MgYRh in P31m, Hf at the Y position, 1 in every 9 substituted | r2SCAN | average DOS within approximately ±0.4 eV of the Fermi level 0.553 states/eV per atom
Nb₂W₂S₃Se₅ in Pm | rev-vdW-DF2 | average DOS within approximately ±0.4 eV of the Fermi level 0.438 states/eV per atom
Ru₇Ni₃ in P6̄m2, Co at the Ru position (site 2 of 4), 4.76% Co substitution | r2SCAN | average DOS within approximately ±0.4 eV of the Fermi level 1.054 states/eV per atom | spin polarisation near the Fermi level -25.94 % | total spin moment per cell 8.134 μB | highest spin moment of any atom 1.515 μB
Ti₂NbPd₈ in P1̄, Au at the Pd position (site 1 of 4), 1 in every 24 substituted | r2SCAN | average DOS within approximately ±0.4 eV of the Fermi level 0.544 states/eV per atom
In3N2As in Cm, neutral In vacancy (site 6 of 6), 36-atom cell | PBEsol | average DOS within approximately ±0.4 eV of the Fermi level 0.132 states/eV per atom
zirconium monosulfide (ZrS) in P4/nmm, Br at the S position, 1 in every 16 substituted | vdW-DF-cx | average DOS within approximately ±0.4 eV of the Fermi level 0.593 states/eV per atom
Pt₄AgTe₈ in I4̄m2, Cl at the Te position (4-fold site), 1 in every 16 substituted | HSE06 | average DOS within approximately ±0.4 eV of the Fermi level 0.254 states/eV per atom
Ti₂Ru₃Ga in P3̄m1, neutral Ru vacancy defect (next to 3 Ga and 5 Ti), simulation box of 36 atoms | SOGGA | average DOS within approximately ±0.4 eV of the Fermi level 0.614 states/eV per atom
Pd₂In₃ in P3̄m1 | LDA | average DOS within approximately ±0.4 eV of the Fermi level 0.280 states/eV per atom
HfCo2NiSi5 in P3m1 | r2SCAN | average DOS within approximately ±0.4 eV of the Fermi level 0.351 states/eV per atom
Zr₂InS₄ in P2/m, neutral interstitial In, simulation box of 28 atoms | r2SCAN | average DOS within approximately ±0.4 eV of the Fermi level 0.349 states/eV per atom
IrAg₂Zn₈ in Immm, Au at the Ag position, 1 in every 8 substituted | r²SCAN+SOC | average DOS within approximately ±0.4 eV of the Fermi level 0.254 states/eV per atom
IrNi3Pd2 in Amm2 | r2SCAN | average DOS within approximately ±0.4 eV of the Fermi level 1.115 states/eV per atom | spin polarisation near the Fermi level -48.84 % | highest spin moment of any atom 1.010 μB | formation energy referenced to the Amm2 phases of IrNi₅ and IrPd₅ 48.51 meV atom⁻¹
TaNb₂WS₈ in Imm2, neutral Nb vacancy defect, simulation box of 24 atoms | TASK | average DOS within approximately ±0.4 eV of the Fermi level 0.427 states/eV per atom
Cr2Co2NiPt3 in Fmmm | r2SCAN (remark: doubtful: the cell isn't fully relaxed) | average DOS within approximately ±0.4 eV of the Fermi level 0.931 states/eV per atom | spin polarisation near the Fermi level 22.15 % | VRH shear modulus G 48.55 GPa | Hill Young's modulus E_H 125.8 GPa | maximum zone-centre vibrational frequency of the computational cell 282.8 cm⁻¹ | highest spin moment of any atom 3.068 μB
L12 VIr₃, Zr at the vanadium position, 25% Zr substitution | HSE06 | average DOS within approximately ±0.4 eV of the Fermi level 0.340 states/eV per atom
orthorhombic platinum silicide in Pnma, Na at the Si position, 1 in every 16 substituted | SOGGA | average DOS within approximately ±0.4 eV of the Fermi level 0.231 states/eV per atom
Hf₂Mo₂C₃Si in P3m1 | HSE06 | average DOS within approximately ±0.4 eV of the Fermi level 0.320 states/eV per atom
CaFeIrP₂ in I4̄m2, Sb at the P position, 1 in every 10 substituted | r2SCAN | average DOS within approximately ±0.4 eV of the Fermi level 0.401 states/eV per atom
iron monoboride (FeB) in P6̄m2 | rVV10 | average DOS within approximately ±0.4 eV of the Fermi level 0.531 states/eV per atom
SrCa₃Zn₈ in P3m1, neutral Zn vacancy defect (site 1 of 4), simulation box of 36 atoms | PBEsol | average DOS within approximately ±0.4 eV of the Fermi level 0.504 states/eV per atom
Ta10Ga6C in P-31m, Pb substituting for Ga, 1 in 12 | r²SCAN+SOC | average DOS within approximately ±0.4 eV of the Fermi level 0.405 states/eV per atom
Sc₂AsTe in P6₃/mmc, (112̄0)-oriented surface, 7.8 Å thick layer | r2SCAN | average DOS within approximately ±0.4 eV of the Fermi level 0.563 states/eV per atom
Hf6In2N in Fm-3m | rMS-RPBEl | average DOS within approximately ±0.4 eV of the Fermi level 0.774 states/eV per atom
dicalcium cuprate (Ca₂CuO₃) in Immm, Al at the Cu position, 1 in every 5 substituted | HSE06 | average DOS within approximately ±0.4 eV of the Fermi level 0.113 states/eV per atom
Y4CS2 in Cmmm | OFR2 | average DOS within approximately ±0.4 eV of the Fermi level 0.504 states/eV per atom
δ-AuSn, Zr at the Sn position, 1 in every 16 substituted | v2-sregTM | average DOS within approximately ±0.4 eV of the Fermi level 0.425 states/eV per atom
HfAgGe₂ in P4/nmm, Si at the Ge position (next to 4 Ge and 4 Hf), 1 in every 16 substituted | r2SCAN | average DOS within approximately ±0.4 eV of the Fermi level 0.378 states/eV per atom
V₁₀Ge₇ in P3̄1m, Al at the Ge position (6-fold site), 7.14% Al substitution | r2SCAN | average DOS within approximately ±0.4 eV of the Fermi level 0.714 states/eV per atom
Y3RhSi3 in P-1, Ge substituting for Si (next to 1 Rh, 1 Si and 7 Y), 1 in 12 | PBEsol | average DOS within approximately ±0.4 eV of the Fermi level 0.591 states/eV per atom
orthorhombic SrCuO₂, Rb at the Sr position, 25% Rb substitution | r2SCAN | average DOS within approximately ±0.4 eV of the Fermi level 0.178 states/eV per atom
Ti₆PdSb in Pm3̄ | r²SCAN+SOC | average DOS within approximately ±0.4 eV of the Fermi level 1.062 states/eV per atom